crystal, symmetry, case, theory, remark, result
bismuth indate (BiInO3), R3c, -, r2SCAN meta-GGA, without LO-TO splitting, ω_max(Γ) 619 cm-1
Y3Ga4Se, R-3m, (01-18)-oriented surface, r2SCAN meta-GGA, -, surface energy per unit area 0.98 J m-2
K15NaNi8O16, Cm, -, r²SCAN+U, -, formation energy per atom -1.28 eV atom⁻¹
Zr3Nb11N, P4/mmm, -, r2SCAN meta-GGA, -, density ρ 8.08 g/cm^3; cohesive energy (E_coh) 6.42 eV atom⁻¹; density of states at the Fermi energy 1.223 per eV per atom
CoNi3P8, R-3, -, r2SCAN meta-GGA, -, formation energy per atom -0.41 eV atom⁻¹
Cs4KBaNi6O12, P-1, -, r²SCANh, -, maximum local magnetic moment 1.61 μB; J_s 0.00 T; E(lowest non-FM order) − E(FM) -16 meV per magnetic atom
KReN2, P63/mmc, -, r2SCAN meta-GGA, -, B_0 187 GPa
Cd4Sb4AsP3, C2, (113)-oriented surface, r2SCAN meta-GGA, may be polar, surface energy per unit area 0.45 J m-2
YIn2S4, Imma, -, r²SCAN+rVV10, -, G 11 GPa; Young's modulus (Y) 32 GPa
K2TaAsO6, Fm-3m, -, DD-RSH-CAM with spin-orbit coupling, -, calculated E_gap 4.98 eV
NdScCr2B8, Amm2, -, r2SCAN meta-GGA, 4f moments left out, total magnetic moment per atom 0.00 μ_B/atom
Mn2Fe3Co3, Pmmm, -, r2SCAN meta-GGA, -, density ρ 7.98 g/cm^3; energy relative to competing phases 103 meV/atom; cohesive energy (E_coh) 4.43 eV atom⁻¹; density of states at the Fermi energy 0.51 per eV per atom
Sc6Ti2O13, Amm2, -, r2SCAN meta-GGA, without LO-TO splitting, ω_max(Γ) 727 cm-1
CuO, P3221, temperature: 300, HSE06 hybrid DFT, -, "four-phonon contribution to the total scattering rate of heat-carrying phonons at room temperature (HSE06) 5 %; phonon mean free path at which the normalized cumulative κ_L reaches 0.5 (BTE with HSE06, T = 300 K) 34.6 nm"
Tl2NiMnO6, R3, (01-12)-oriented surface, r²SCAN+U, may be polar, surface energy per unit area 1.34 J m-2
Ti2Nb2W3Si4N13, P3m1, -, r2SCAN meta-GGA, -, V/N 10.5 Å³ per atom